DFT results

Within GGA-PBEsol, a (110) slab of Al$_7$Cu (Pmmm) (thickness t = 4.6 Å) is found to have a surface energy γ of 0.95 J/m^2.

A (10-10) slab of hexagonal Na$_3$Sb (thickness t = 4.6 Å) was studied in GGA-PBE, where its surface energy γ equals 0.44 J/m^2.